DFT results

crystal & space group & theory & remark & result \\
\hline
BaCCoF$_{2}$O$_{3}$ & P6$_{3}$, No. 173 & r2SCAN+U & - & gap slope with pressure -15.7 meV/GPa; calculated gap slope with log volume 1.00 eV; calculated least direct gap slope with log volume 0.83 eV; log moment slope with log volume 0.02; hydrostatic bulk modulus 63.7 GPa \\
Ba$_{4}$AgF$_{10}$ (barium silver fluoride) & R$\bar{3}$m, No. 166 & r²SCAN & - & gap slope with pressure -23.2 meV/GPa; calculated gap slope with log volume 1.41 eV; calculated least direct gap slope with log volume 1.13 eV; log moment slope with log volume 0.02; hydrostatic bulk modulus 61.1 GPa \\
SrPrCuSe3 & Pnma & r2SCAN+rVV10 & 4f levels left out & gap slope with pressure -15.5 meV/GPa; calculated gap slope with log volume 0.77 eV; calculated least direct gap slope with log volume 0.77 eV; hydrostatic bulk modulus 49.8 GPa \\
Ba5Re3O15Cl & P63cm & r²SCAN & - & gap slope with pressure 13.6 meV/GPa; calculated gap slope with log volume -0.79 eV; calculated least direct gap slope with log volume -0.67 eV; hydrostatic bulk modulus 57.7 GPa \\
C$_{12}$H$_{10}$Eu$_{2}$O$_{16}$ & P$\bar{1}$, No. 2 & r2SCAN+rVV10 & - & gap slope with pressure 52.4 meV/GPa; calculated gap slope with log volume -1.88 eV; calculated least direct gap slope with log volume -2.02 eV; log moment slope with log volume 0.08; hydrostatic bulk modulus 36.0 GPa \\
CoO$_{7}$P$_{2}$Zn & C2, No. 5 & r2SCAN+U & - & gap slope with pressure -5.4 meV/GPa; calculated gap slope with log volume 0.73 eV; calculated least direct gap slope with log volume 0.65 eV; log moment slope with log volume 0.00; hydrostatic bulk modulus 136 GPa \\
NaCdAsO4 & Pnma & r²SCAN & - & gap slope with pressure 33.6 meV/GPa; calculated gap slope with log volume -2.71 eV; calculated least direct gap slope with log volume -2.71 eV; hydrostatic bulk modulus 80.5 GPa \\
Ga$_{2}$GeNiO$_{6}$ & C2/c, No. 15 & r2SCAN+U & - & gap slope with pressure 20.2 meV/GPa; calculated gap slope with log volume -3.84 eV; calculated least direct gap slope with log volume -3.79 eV; log moment slope with log volume 0.00; hydrostatic bulk modulus 190 GPa \\
AgPt(SO4)2 & C2/m & r²SCAN & - & gap slope with pressure 24.4 meV/GPa; calculated gap slope with log volume -0.97 eV; calculated least direct gap slope with log volume 0.15 eV; log moment slope with log volume -0.02; hydrostatic bulk modulus 39.9 GPa \\
Cl$_{2}$Hg$_{2}$O$_{2}$Sr & P2$_{1}$/c, No. 14 & r²SCAN & - & gap slope with pressure -13.2 meV/GPa; calculated gap slope with log volume 0.60 eV; calculated least direct gap slope with log volume 0.85 eV; hydrostatic bulk modulus 45.3 GPa \\
RhSbSe & Pca2$_{1}$, No. 29 & r²SCAN & - & gap slope with pressure 1.1 meV/GPa; calculated gap slope with log volume -0.14 eV; calculated least direct gap slope with log volume -0.10 eV; hydrostatic bulk modulus 123 GPa \\
PrNb3O9 & P21/c & r²SCAN & 4f levels left out & gap slope with pressure 20.5 meV/GPa; calculated gap slope with log volume -2.67 eV; calculated least direct gap slope with log volume -2.77 eV; hydrostatic bulk modulus 130 GPa \\
Ba$_{3}$C$_{3}$N$_{3}$Rh & P6$_{3}$/m, No. 176 & r²SCAN & - & gap slope with pressure 0.4 meV/GPa; calculated gap slope with log volume -0.02 eV; calculated least direct gap slope with log volume -1.66 eV; hydrostatic bulk modulus 52.5 GPa \\
F$_{3}$Ga$_{2}$O$_{9}$P$_{3}$ & P6$_{3}$/m, No. 176 & r²SCAN & - & gap slope with pressure 52.6 meV/GPa; calculated gap slope with log volume -1.58 eV; calculated least direct gap slope with log volume -2.19 eV; hydrostatic bulk modulus 30.1 GPa \\
Ca2TaVO6 & P21/c & r2SCAN+U & - & gap slope with pressure -10.7 meV/GPa; calculated gap slope with log volume 1.93 eV; calculated least direct gap slope with log volume 1.39 eV; log moment slope with log volume 0.22; hydrostatic bulk modulus 180 GPa \\
Rb$_{2}$LiCoH$_{6}$ (rubidium lithium cobalt hydride) & P$\bar{3}$m1, No. 164 & r²SCAN & - & gap slope with pressure 91.3 meV/GPa; calculated gap slope with log volume -1.79 eV; calculated least direct gap slope with log volume -1.84 eV; hydrostatic bulk modulus 19.6 GPa \\
K3Os(SO2)(CN)4·H2O & P-1 & r2SCAN+rVV10 & - & gap slope with pressure 38.9 meV/GPa; calculated gap slope with log volume -1.18 eV; calculated least direct gap slope with log volume -1.18 eV; hydrostatic bulk modulus 30.4 GPa \\
monohydrocalcite (CaCO$_{3}$·H$_{2}$O) & - & r2SCAN+rVV10 & - & gap slope with pressure 129 meV/GPa; calculated gap slope with log volume -7.48 eV; calculated least direct gap slope with log volume -7.69 eV; hydrostatic bulk modulus 57.8 GPa \\
AgBaLaS$_{2}$Se & Cmcm, No. 63 & r2SCAN+rVV10 & - & gap slope with pressure -3.0 meV/GPa; calculated gap slope with log volume 0.13 eV; calculated least direct gap slope with log volume -0.22 eV; hydrostatic bulk modulus 44.6 GPa \\
Na$_{2}$O$_{7}$S$_{2}$ & P$\bar{1}$, No. 2 & r²SCAN & - & gap slope with pressure 99.2 meV/GPa; calculated gap slope with log volume -3.09 eV; calculated least direct gap slope with log volume -3.59 eV; hydrostatic bulk modulus 31.1 GPa \\
Co$_{6}$F$_{11}$O & Cm, No. 8 & r2SCAN+U & - & gap slope with pressure -26.2 meV/GPa; calculated gap slope with log volume 3.10 eV; log moment slope with log volume 0.12; hydrostatic bulk modulus 118 GPa \\
Mg$_{4}$MnO$_{5}$ (magnesium manganese oxide) & C2/m, No. 12 & r2SCAN+U & - & gap slope with pressure 29.3 meV/GPa; calculated gap slope with log volume -4.82 eV; calculated least direct gap slope with log volume -5.10 eV; log moment slope with log volume 0.07; hydrostatic bulk modulus 165 GPa \\
Cu$_{2}$TiS$_{3}$ (copper titanium sulfide) & C2/m, No. 12 & r²SCAN & - & gap slope with pressure -16.5 meV/GPa; calculated gap slope with log volume 0.98 eV; calculated least direct gap slope with log volume 0.68 eV; hydrostatic bulk modulus 59.3 GPa \\
orthorhombic Ca2Si & Pnma & r²SCAN & - & gap slope with pressure -59.3 meV/GPa; calculated gap slope with log volume 2.26 eV; calculated least direct gap slope with log volume 2.26 eV; hydrostatic bulk modulus 38.2 GPa \\